At the SevenNet-0 (machine-learned potential) level, L12 NiPt3 (space group Pm-3m, No. 221) shows an average volume per atom of 15 Å³ per atom.